Calculated properties

formula; symmetry; system; functional; remark; result
HfC; Fm3̄m; vacancy-mediated Pt diffusion, on Hf's site, paired with a vacancy of Hf, rich limits set by the pure elements or spontaneous vacancies, ignoring other compounds; PBEsol on r²SCAN geometries; "the same calculation in r2SCAN missed its lab check; an upper bound; diffusion in real samples may be far faster"; "activation energy for diffusion including vacancy formation in the hafnium-rich limit 11.72 eV; activation energy for diffusion including vacancy formation in the carbon-rich limit 10.50 eV"
α-Al₂O₃; -; O interstitial adjacent to substitutional Si on the Al site (Oᵢ–Si(Al)), charge 0, spin 1/2, about C1 symmetry, nucleus: O with 4 Al at 1.86 to 1.98 Å, 4.04 Å from the atom with the most spin; hybrid DFT (HSE06); this charge is never the stable one; "Fermi contact hyperfine coupling a_iso of ¹⁷O -19.3 MHz; ¹⁷O dipolar hyperfine coupling T (A∥ = a_iso + 2T) -5.18 MHz; ¹⁷O quadrupole coupling constant 2.14 MHz; η 0.69; Voronoi spin population of the atom 0.028 electrons; s-orbital spin population in the atom's PAW sphere 0.002 electrons"
wurtzite CdSe (P63mc) with Br on 6.25% of the Se sites (1.1×10²¹ cm⁻³); -; periodic array of neutral dopants, at the undoped r2SCAN+rVV10 lattice, no spin-orbit coupling; LAK on r²SCAN geometries; not checked against measurements; "doping-induced valence band edge shift (aligned at the host cores) -0.052 eV; unfolded weight at the valence band edge E_v 87 %; Br contribution to the valence band maximum 0.4 %; CBM energy of the doped crystal relative to the pristine CBM, after alignment at the host cores -0.116 eV; conduction-band-edge spectral weight after doping 99 %; CBM weight on Br 2.0 %"
single-layer MoS₂ in which S has been replaced by O at a density of 8.6 per square nanometre; -; recoil ejection of MoO from the surface, kick along the outward normal to the group MoO as a whole with ligands that it shared with its neighbours, which has 3 Mo-S, 2 Mo-O and 2 O-Mo bonds to the surface and whose Mo lies 1.63 Å below the highest atom, 1.40 nm² cell at 0 K, one trajectory after a recoil of 18.8 eV; r²SCAN molecular dynamics; -; "Δz of MoO at 86.98 fs 3.56 Å; Δz of MoO at 107.1 fs 4.05 Å; Δz of MoO at 129.14 fs 4.53 Å; Δz of MoO at 153.56 fs 5.03 Å; Δz of MoO at 179.08 fs 5.53 Å; Δz of MoO at 206.17 fs 6.04 Å"
Al₂O₃ on (001) silicon; -; "O atom (bonded to 3 Al at 1.82 to 2.15 Å; 4.8 Å from the defect's centre; 6.5 Å into the amorphous Al2O3 from the interface) at an O vacancy (charge 0; 3.8 Å into the amorphous Al2O3 from the interface) in a stack"; r²SCAN ΔSCF on HSE06 geometries; "atoms' shifts narrowly missed their lab check; one small model of the interface; includes a wider rearrangement of the stack; not converged with the cell's size"; E_B(O 1s, with defect) − E_B(O 1s, same atom without defect) 1.16 eV
clean monoclinic HfO₂(1̄11) surface; -; "surface Hf atom (bonded to 6 O, and to O of the adsorbate; 1.1 Å below the adsorbate-free surface's top heavy atom) beside reacted SOCl2 (split into ClOS (on Hf and O) and Cl (on Hf)), coverage 0.76 per nm²"; PBEsol ΔSCF on r²SCAN+rVV10 geometries; "its lab check passed, but had no case like this; other products may be lower; less sure for a transition metal in a compound"; hafnium 4f7/2 core-electron binding energy shift (ΔCEBE) from the same level in the substrate 0.23 eV
V₂AlC; P6₃/mmc; vacancy-mediated Rh diffusion, on Al's site, paired with a vacancy of Al; DFT (r2SCAN); -; "local magnetic moment on Rh in the transition state 0 Bohr magnetons; defect relaxation volume in the saddle-point configuration -0.2 Å^3; shortest Rh–V separation in the transition-state geometry 2.41 Å; shortest Rh–Al separation in the transition-state geometry 2.44 Å"
wurtzite GaN; P63mc; Li on Ga's site next to Mn on Ga's site, charge -2, spin 2, about Cs symmetry, nucleus: Ga with 4 N at 1.92 to 1.96 Å, 3.2 Å from the atom with the most spin, mean of 2 alike; hybrid DFT (HSE06); the isotropic part lacks core polarization; "smallest-magnitude principal value of the ⁶⁹Ga hyperfine tensor 9.56 MHz; ⁶⁹Ga A-tensor eigenvalue of intermediate magnitude 10.6 MHz; largest-magnitude principal value of the ⁶⁹Ga hyperfine tensor 12.4 MHz"
W on Ga's site with added H near the interface of amorphous Al2O3 on β-Ga2O3(-201); -; 0.3 Å into the β-Ga2O3 from interface 1; HISS; "one site in one model; the passivant doesn't stay bonded at the defect; not checked against measurements"; "binding energy E_b referenced to an isolated H atom, positive for a bound state, with the defect charge unchanged at +3 2.96 eV; binding energy E_b referenced to an isolated H atom, positive for a bound state, with the defect charge unchanged at +2 2.26 eV; binding energy (positive if bound) relative to a free H atom (Fermi level at the VBM of β-Ga2O3) 6.15 eV; binding energy (positive if bound) relative to a free H atom (Fermi level at mid-gap of β-Ga2O3) 3.47 eV"
transition state of the gas-phase abstraction Rh(EtCp)(chd) + CH3 → Rh(cyclo[C(CHCH3)CHCHCHCH])(chd) + CH4; -; "doublet path; chd: 1,3-cyclohexadiene"; ωB97X-D3(BJ); -; "length of the breaking C–H bond 1.28 Å; order of the breaking carbon-hydrogen bond from Mayer analysis 0.55; forming C–H bond length 1.43 Å; Mayer bond order of the forming C-H bond 0.48"
Pt_5 cluster on the clean RuO₂(110) surface; -; lowest form found, unreacted with the surface; RPBE; "the same calculation in r2SCAN+rVV10 missed its lab check; the slab's magnetism may be an artefact"; "energy released per atom when isolated adatoms aggregate into the cluster (positive if exothermic) 1.18 eV; energy to remove one atom from the cluster as an isolated adatom 1.89 eV; formation energy per atom relative to the bulk metal 1.04 eV; per-atom atomization energy of the supported cluster, to free atoms and the bare surface 3.79 eV; E_3 + E_2 − E_N (adsorbed clusters, N the total number of atoms) 2.36 eV"
t-HfO₂ (101) slab in vacuum (P42/nmc, 6 cation layers); -; indexed on a 3.6 × 3.6 × 5.2 Å cell, with 2 H2O taken up on each face, doped with 1 La for Hf and 1 interstitial H per 45 Å² cell, dopants in the second cation layer at the face with the lower vacuum level before doping; r²SCAN+rVV10; "not checked against measurements; the doped film is only metastable; sensitive to the arrangement of H"; dopant-induced change in the vacuum energy difference across the slab (surface with higher E_vac before doping minus the opposite surface) 0.86 eV
zinc-blende GaP; -; missing P atom (v(P)), net spin 1 μB at charge -2 and 0 μB at charge -3; HSE06 + one-dimensional multiphonon theory; "one charge is never the lowest (negative U); the same atoms are lower as another defect; the carrier changes its orbital on the way; such values missed their lab check badly, and real capture can be far faster"; "direct nonradiative multiphonon electron capture cross section at room temperature, initial charge state -2 2.3e-19 cm²; direct nonradiative multiphonon electron capture cross section at T = 150 K, initial charge state -2 1.3e-20 cm²; direct nonradiative multiphonon electron capture cross section at T = 450 K, initial charge state -2 7.2e-19 cm²; direct multiphonon electron capture coefficient at room temperature for the defect in charge state -2 4.3e-12 cm³/s; E_a of the electron capture cross section around 300 K, defect initially in charge state -2 0.08 eV"
Ni₃Sn₄; C2/m; Ni3Sn4-type structure, axes b < c < a, β = 105°, in tension along [100], other stresses relaxed; DFT (r2SCAN); -; "volume change at 13.1% tensile strain 6.9 %; volume change at 13.8% tensile strain 7.1 %; volume change at 14.1% tensile strain 7.1 %; volume change at 14.4% tensile strain 6.3 %; volume change at 15% tensile strain 6.3 %"
Hf₀.₅Zr₀.₅O₂:(Sr,W) in the polar Pca2₁ phase, on 6.25% and 6.25% of cation sites respectively; -; stress-free, one quasi-random Hf14Zr14Sr2W2O64 cell, single domain, axis 1 the long one and 3 along the polarization as counted from fluorite; DFT (r2SCAN); not checked against measurements; "elastic stiffness C11 274 GPa; elastic stiffness C22 357 GPa; elastic stiffness C33 356 GPa; elastic stiffness C23 117 GPa; elastic stiffness C13 82 GPa; elastic stiffness C12 104 GPa"
gas-phase dissociative ionization e⁻ + IrCp(NCMe) → IrCp + MeCN⁺ + 2 e⁻; -; NCMe: acetonitrile; PBE0-D3(BJ)//ωB97X-D3(BJ); not checked against measurements; reaction threshold energy from thermochemistry at 0 K 14.93 eV
CH₃ on Co/Si-terminated CoSi(100) with 1.3 iPr-amd nm⁻² preadsorbed; -; 1.56 nm² cell, iPr-amd: N,N'-diisopropylacetamidinate; rev-vdW-DF2; "this method missed its lab check on clean surfaces; the clean surface's cell may differ in width"; adsorption energy relative to that on the clean surface (positive = destabilized) 0.13 eV
amorphous Al₂O₃ with an amorphous ZrO₂ overlayer; -; "O atom (bonded to 3 Al at 1.77 to 1.83 Å; 1.9 Å from the defect's centre; 3.2 Å into the amorphous Al2O3 from the interface) at an O vacancy (charge +2; 4.2 Å into the amorphous Al2O3 from the interface) in a stack"; HSE06 ΔSCF; "atoms' shifts narrowly missed their lab check; one small model of the interface; includes a wider rearrangement of the stack"; E_B(O 1s, with defect) − E_B(O 1s, same atom without defect) 0.43 eV
an extra Co atom in phosphosilicate glass with one P to eight Si; -; mean over cells' lowest sites; r²SCAN+rVV10 on r²SCAN geometries; "not checked against measurements; the glass is a bond-switching model"; "ε(2+/+) − E_v 2.01 eV; ε(+/0) − E_v 3.38 eV; ε(0/-) − E_v 4.26 eV"
Q³ α-cristobalite SiO₂(101) surface (4.9 SiOH nm⁻²); -; "band of the C-C stretch of CH bonded to two C and Ru (mixed with the bend of CH bonded to two C and Ru; the higher in wavenumber of 2 such; 2 modes per cell) at the reacting site before the step O-Ru(C5H5)* + H2O → O-Ru(OH)* + CpH (earlier: RuCp2 binds at O-H and loses Cp as CpH), 1.6 nm² cell"; rev-vdW-DF2; not checked against measurements; infrared band strength per cell for out-of-plane polarisation 0.6 km/mol
SiO2 on the polar faces of Al0.25Ga0.75N; -; "N atom (bonded to 1 Al at 1.80 Å and 3 Ga at 1.90 to 1.96 Å; 1.9 Å from the defect's centre; 1.6 Å into the Al0.25Ga0.75N from the interface at the metal face (0001) of Al0.25Ga0.75N) at a Ga dangling bond (backed by three N) (charge +1; 0.7 Å into the Al0.25Ga0.75N from the interface at the metal face (0001) of Al0.25Ga0.75N) in a stack"; r²SCAN ΔSCF on HSE06 geometries; "atoms' shifts narrowly missed their lab check; one small model of the interface"; N 1s CLS vs. the mean BE in the defect-free Al₀.₂₅Ga₀.₇₅N interior 0.33 eV
gaseous RuH(PhEt)(SH); -; PhEt: ethylbenzene; ωB97X-D3(BJ); -; permanent electric dipole moment (μ) 4.52 D
zinc-blende InP; F4̄3m; substitutional O on the P site adjacent to substitutional O on the P site (O(P)–O(P)), charge +2, C2v symmetry, atom: the other of the defect's two O, with 3 In as neighbours; DFT (r2SCAN); the structure may be metastable in r2SCAN; "largest eigenvalue of the on-site force-constant matrix (all other atoms held fixed) 8.92 eV/Å²; on-site IFC (intermediate axis, other atoms fixed) 8.26 eV/Å²; on-site force constant along the softest direction (all other atoms fixed) 2.82 eV/Å²"
TiSi₂; Cmcm; substitutional Nb on the Ti site (Nb(Ti)); PBEsol on r²SCAN geometries; not checked against measurements; heat of solution of niobium (references: bulk Nb and bulk Ti) 0.43 eV